Calculated properties

[r2SCAN+rVV10] SrScAgTe2Se (Cmc21) (remark: doubtful: it includes the strain energy of another functional's geometry): mixing enthalpy with respect to Cmcm SrScAgTe3 and Cmcm SrScAgSe3 = 15.11 meV per atom
[r2SCAN+SOC] (101) Mg4Y5Zn surface (P4/mmm), 10.8 Å thick film: electron work function = 3.18 eV
[r2SCAN+rVV10] BiMnO3 (bismuth manganese trioxide) (Pnma), (001)-oriented surface, 10.8 Å thick film: total magnetic moment per atom = 0.80 μB/atom
[PET-OMat-S (machine-learned potential)] Ti2MoSb (P4/mmm): C44 = 43.38 GPa, Poisson's ratio ν_H in the Hill approximation = 0.340, longitudinal wave speed c_L in a polycrystal = 5.262 km/s, isotropic aggregate V_S = 2.591 km/s, elastic-constant Debye temperature T_D = 334.1 K
[GGA-PBEsol] Ti6N (P-31m): E_f = -0.61 eV/atom
[HSE] RbScTl2Cl6 (R3): calculated maximum bandgap in the neighbourhood of the Fermi energy = 4.860 eV, calculated HOMO-LUMO energy gap ΔE_HL = 4.860 eV
[HSE06+D3(BJ)] InGa3TeSe3 (P3m1): calculated maximum bandgap in the neighbourhood of the Fermi energy = 1.216 eV, calculated HOMO-LUMO energy gap ΔE_HL = 1.216 eV
[r²SCAN] Cd5Hg2Se7 (P1), Hg_{i}⁰, supercell of 28 atoms: maximum change in position of a host atom = 0.385 Å